{"compound": "appearance of Br⁺ from gaseous InBr2 under electron impact (co-products: InBr + 2 e⁻)", "method": "PBE0-D3(BJ)//ωB97X-D3(BJ)", "remark": "not checked against measurements", "thermochemical threshold energy at 0 K [eV]": 13.29}
{"compound": "OH-terminated amorphous MoO3 (4.1 groups/nm², a model for natively oxidized Mo) relative to OH-terminated amorphous SiO2 (4.1 groups/nm²)", "system": "initial uptake of bis(acetylacetonato)dicarbonylruthenium with no inhibitor, P_prec = 10 Pa", "method": "transition-state theory on r2SCAN+rVV10 (no better than guessing on published processes)", "remark": "this method missed its lab check on sticking probabilities; first steps on ideal surfaces, not a film's selectivity; one patch of a glass that a learned potential made; the slab has a lower form; this approach missed its lab check on selectivity; uptake on SiO2 is rough; uptake on oxidised Mo is rough", "log10 of the uptake rate on oxidised Mo over that on SiO2 (250 °C)": 6.9, "log10 of the uptake rate on oxidised Mo over that on SiO2 (350 °C)": 4.8}
{"compound": "amorphous ternary oxide containing gallium and zinc in a mole ratio of 1 to 2", "system": "O atom (bonded to 1 Ga and 3 Zn at 1.87 to 2.01 Å), non-defective cell, melt-quench realization 2", "method": "r2SCAN with semicore states", "remark": "such values missed their lab check; a learned potential made the glass", "quadrupole coupling C_Q of ¹⁷O [MHz]": 1.32}
{"compound": "pristine p(2×2)-reconstructed Si(100) with buckled dimers", "system": "N atom (in C6H18N3Sn; bonded to 2 C and Sn, and to Si of the surface; one of 2 alike) of reacted Sn(NMe2)4 (split into C6H18N3Sn (on Si) and C2H6N (on Si)), surface coverage 0.85 nm⁻²", "method": "r2SCAN on r2SCAN+rVV10 geometries", "remark": "other products may be lower", "Bader charge of N (ground state) [e]": -1.49, "Bader charge of N (with the core hole, counting its charge) [e]": -1.33, "adsorbate's gain of Bader electrons with the core hole (which overstates the charge transfer)": 0.22}
{"compound": "three-Ga-backed N dangling-bond trap near the Al2O3-on-GaN(0001) interface", "system": "Al2O3/N-polar GaN(000-1) interface 2, 1.3 Å away on the GaN side, EF = EV(GaN), relative to H2 molecules", "method": "r2SCAN meta-GGA", "remark": "one site in one model; not checked against measurements", "formation energy from the H-passivated site (charge 0) [eV]": 2.43, "formation energy from the H-passivated site (charge -1) [eV]": 3.25}
{"compound": "coincidence interface of Mo(110) with N-terminated wurtzite AlN(000-1)", "system": "coincidence-site match of 6:5 surface cells, θ = 19.5°, AlN strain 1.4%, -0.6%", "method": "r2SCAN meta-GGA", "remark": "this method missed its lab check; an idealized interface", "work of adhesion [J/m²]": 4.03}
{"compound": "gaseous GeMe2Br2⁺", "system": "doublet, cation of: dibromodimethylgermane", "method": "ωB97X-D3(BJ)", "Ge-C distance (center to ligand) [Å]": 1.914, "Ge-Br distance (center to ligand) [Å]": 2.363, "Br-Ge-Br angle [degrees]": 75, "Br-Ge-C angle [degrees]": 111, "C-Ge-C angle [degrees]": 127}
{"compound": "the reaction AlHF* → AlF* + H* on Rh(111)", "method": "optB88-vdW//rev-vdW-DF2", "remark": "the same calculation in rev-vdW-DF2 missed its lab check; a bond is so stretched that an adsorbate may be little more than its pieces", "activation barrier from the adsorbed reactant [eV]": 0.03}
{"compound": "interstitial hydrogen in amorphous indium zinc oxide (In:Zn = 1:5)", "system": "averaged over samples", "method": "DD-PBE0", "remark": "a learned potential made the glass; not checked against measurements; some of its traps are shallow in r2SCAN, and may ionise in a larger cell", "transition level below conduction band (+1/-1, between each charge's most stable site) [eV]": -0.47}
{"compound": "Ni-doped polar orthorhombic ZrO2 (Pca2₁) with Ni on 9.38% of cation sites and charge-compensating vacancies on 4.69% of O sites", "system": "zero stress, single Zr29Ni3O61 SQS, homogeneous polarization switching via Pbcm, O ions crossing the cation planes", "method": "GGA-PBEsol", "remark": "not checked against measurements", "switching barrier [meV per formula unit]": 138.8, "energy of the reversed state relative to the start, with the dopants left in place [meV per formula unit]": 36.8, "spontaneous polarization (half the charge switched along c) [μC/cm²]": 72.3}
{"compound": "dissociative electron attachment to gas-phase TaHF3 yielding TaF3⁻ + H", "method": "CCSD(T)//ωB97X-D3(BJ)", "remark": "not checked against measurements", "thermochemical threshold energy at 0 K [eV]": 1.75}
{"compound": "reaction AlH(dmap)* → AlH* + dmap* on Al/Ni-terminated NiAl(110)", "system": "dmap: 1-dimethylamino-2-propoxide", "method": "rev-vdW-DF2", "remark": "this method puts whole depositions too far uphill", "reaction energy (each species adsorbed separately) [eV]": 0.90}
{"compound": "decomposition of adsorbed NiO(CH2CHCH2) to adsorbed NiO and adsorbed CH2CHCH2 on the Ni(111) surface", "method": "rev-vdW-DF2", "remark": "this method missed its lab check", "activation barrier from the adsorbed reactant [eV]": 0.74}
{"compound": "bare Ru(0001) surface", "system": "HfCl4 adsorbed on a full inhibitor layer of N,N-dimethylaniline (bound by PhNMe2 → C8H10N* + ½ H2; 1.9 per nm²), in-plane cell area 1.57 nm²", "method": "transition-state theory on optB88-vdW//r2SCAN+rVV10", "remark": "not checked against measurements; with estimated vibrations", "Arrhenius activation energy of molecular desorption (250 °C) [eV]": 0.58, "log10 of the rate constant of molecular desorption in s⁻¹ (150 °C)": 9.6, "log10 of the rate constant of molecular desorption in s⁻¹ (250 °C)": 10.9, "log10 of the rate constant of molecular desorption in s⁻¹ (350 °C)": 11.8}
{"compound": "reaction Cu(CH3)* + H* → Cu* + CH4* on Al-terminated θ-CuAl2(001)", "method": "harmonic transition-state theory on r2SCAN+rVV10//rev-vdW-DF2", "remark": "the same calculation in rev-vdW-DF2 missed its lab check on barriers; the saddle is only one stage's, and another may be higher; a lower minimum lies just before the saddle; DFT didn't follow the whole path", "log10 of the forward rate constant in s⁻¹ (200 °C, per site at unit coverages)": 5.8, "log10 of the forward rate constant in s⁻¹ (300 °C, per site at unit coverages)": 7.0, "log10 of the forward rate constant in s⁻¹ (400 °C, per site at unit coverages)": 7.8}
{"compound": "a-InGaZnO4 at a low density of 5.24 g/cm³", "system": "nearest metal to an H on metal at interstitial H (charge -1)", "method": "r2SCAN ΔSCF", "remark": "not checked against measurements; a learned potential made the glass; without the cell's charged background, about 0.2 eV higher per unit of positive charge; some sites aren't minima in HSE06; some sites include a lasting rearrangement of the glass; most sites probably have a lower form", "core-level Zn 2p binding-energy shift (relative to its element's mean in the defect-free film, mean over 12 sites where that is Zn) [eV]": -0.12, "core-level Zn 2p binding-energy shift (relative to its element's mean in the defect-free film, lowest of 12 sites where that is Zn) [eV]": -0.54, "core-level Zn 2p binding-energy shift (relative to its element's mean in the defect-free film, highest of 12 sites where that is Zn) [eV]": 0.39}
{"compound": "β-silicon nitride", "system": "P substitutional on Si, charge -1, atom: N with 2 Si at 1.74 Å and 1 P at 1.77 Å, 1.7 Å from the defect", "method": "HSE06 ΔSCF on r2SCAN geometries", "remark": "such values missed their lab check", "core-level N 1s binding-energy shift (relative to the same site in the perfect crystal) [eV]": -0.53, "core-level N 1s binding-energy shift (relative to the mean over N's sites in the perfect crystal) [eV]": -0.43}
{"compound": "pair of neutral Si and Sb atoms in vacuum", "system": "lowest electronic state obtained, classical binary collision, repulsive part of the potential only, energy in the centre-of-mass frame", "method": "scalar-relativistic r2SCAN", "remark": "not checked against measurements", "momentum-transfer cross section (at 100 eV) [Å²]": 4.01, "momentum-transfer cross section (at 300 eV) [Å²]": 2.40, "momentum-transfer cross section (at 1000 eV) [Å²]": 1.25}
{"compound": "transition state of the gas-phase ligand exchange Co(acac)2 + BH3 → CoH(acac) + BH2OC(CH3)(CHC(CH3)(O))", "system": "quartet path, step 2 of 2; acac: acetylacetonate", "method": "ωB97X-D3(BJ)", "net spin population on the first reactant's atoms": 2.85}
{"compound": "wurtzite gallium nitride", "space_group": "P63mc, No. 186", "system": "B-vacancy pair (B_Ga–V_Ga), charge -2, spin 1/2, about C1 symmetry, nucleus: Ga with 4 N at 1.93 to 1.99 Å, 4.36 Å from the atom with the most spin", "method": "r2SCAN on HSE06 geometries", "remark": "the isotropic part lacks core polarization; in a test radical the isotropic part was over 25% off the all-electron value", "isotropic ⁶⁹Ga hyperfine coupling a [MHz]": 39.8, "axial ⁶⁹Ga hyperfine coupling b (A∥ = a + 2b) [MHz]": 7.13}
{"compound": "amorphous SiO2 with 4.1 OH per 100 Å² of surface", "system": "reaction MoF6 → MoF5* + F* at a full inhibitor layer of ethanol (bound by EtOH + OH* → C2H5O* + H2O; 3.4 per nm²), less one molecule per cell,, 1.45 nm² supercell, gas pressure 10 Pa", "method": "transition-state theory on r2SCAN+rVV10", "remark": "not checked against measurements; one patch of a glass that a learned potential made; the slab has a lower form; with estimated vibrations", "log10 of the prefactor of the reaction from the adsorbed state in s⁻¹ (400 °C)": 10.6, "log10 of the rate constant of the reaction from the adsorbed state in s⁻¹ (400 °C)": 4.9}
{"compound": "gas-phase reaction NiF2 → NiF + F", "method": "a collision-limit estimate on ωB97M(2)//PBE0-D3(BJ)", "remark": "not checked against measurements; the program warned about an electronic state", "log10 of an upper bound on the high-pressure rate constant in s⁻¹ (200 °C)": -35.2, "log10 of an upper bound on the high-pressure rate constant in s⁻¹ (300 °C)": -26.1, "log10 of an upper bound on the high-pressure rate constant in s⁻¹ (400 °C)": -19.8}
{"compound": "aqueous conversion of [Pb(NO3)(OH)(H2O)2] (roughly square pyramidal, singlet, ligand bound by 2 O) to [Pb(NO3)(OH)(H2O)] (seesaw, singlet, ligand bound by 2 O)", "system": "balanced by liquid water; ligand, in any protonation state: nitrate", "method": "LC-ωPBE-D3(BJ)/SMD//B3LYP-D4 with no outer waters", "remark": "not checked against measurements", "standard Gibbs energy change at 25 °C [kJ/mol]": -8.7}
{"compound": "Ta(CH2)(CH3)2Cl2 surface species on a TaSi2(10-12) slab with silicon termination", "method": "r2SCAN+rVV10//rev-vdW-DF2", "remark": "the same calculation in rev-vdW-DF2 missed its lab check", "formation energy (against Ta(s), CH4(g), HCl(g) and H2(g)) [eV]": -0.79}